formula  symmetry  system  theory  remark  result
PtSSe  #164  -  PBE  doubtful  D(E) averaged from about 0.2 eV below to about 0.2 eV above EF 0.155 states/eV per atom
half-Heusler NiTiSi  -  -  PBE  -  CBM effective mass 0.87 mₑ
Hf2SnGeO8  Pm  -  LDA  -  mean separation ⟨d⟩ between tin and its 7 closest neighbors 2.150 Å; mean separation ⟨d⟩ between germanium and its 7 closest neighbors 2.065 Å
NiPt₂CoSi₂(112̄0) surface  #160  7.7 Å film  PBEsol  -  magnetization M 0.1 μB/atom
Al₂Co(112̄0) surface  #164  5.5 Å film  LDA  -  D(E) averaged from about 0.2 eV below to about 0.2 eV above EF 0.937 states/eV per atom; spin polarization near the Fermi level -31.59 %; maximum atom-resolved spin moment 0.818 μB
Cd₅S₄Se  #160  -  Stillinger-Weber (force field)  -  V/N 25 Å^3/atom
Hf3Zr3SiC2N3  Cm  (010) surface, 5.0 Å film  PBEsol  -  D(E) averaged from about 0.2 eV below to about 0.2 eV above EF 0.394 states/eV per atom
LaLi₃CSe  #156  -  PBE  -  calculated lowest direct band-gap energy E_dir 1.725 eV
Pb₅Se₃Te₂  #12  -  PBEsol  -  formation enthalpy -0.5 eV per atom
Sc₃Y₂N₅(010) surface  #71  7.0 Å film  PBE  -  EA 3.1 eV
ZrTiS4  P-3m1  P substituting for S (next to 3 Zr), 1 in 16  r2SCAN+rVV10  doubtful  total spin moment ms of the cell 0.312 μB; maximum atom-resolved spin moment 0.074 μB
AlBNSb  #156  -  PET-OMat-S (machine-learned potential)  -  formation enthalpy -0.2 eV per atom
ZnMgF₄(100) surface  #65  13.4 Å film  HSE06@PBE  -  ionization potential (IP) 10.9 eV
WMo  Cmmm  -  PBEsol  -  lattice parameter a 3.143 Å; b-axis lattice constant 4.455 Å; unit-cell parameter c 4.430 Å; density 14.98 g/cc; mean NN distance 2.716 Å; shortest interatomic distance d_min 2.716 Å
CdZnSeTe  R3m  (11-20) surface, 8.4 Å film  LDA  -  mean NN distance 2.494 Å; slab thickness d between the centres of the outermost atoms 7.381 Å; shortest interatomic distance d_min 2.392 Å
Cu₂GeSe₃(010) surface  #9  6.0 Å film  PBEsol+D3(BJ)  doubtful: it includes the strain energy of another functional's geometry  surface energy per unit area 0.7 J m⁻²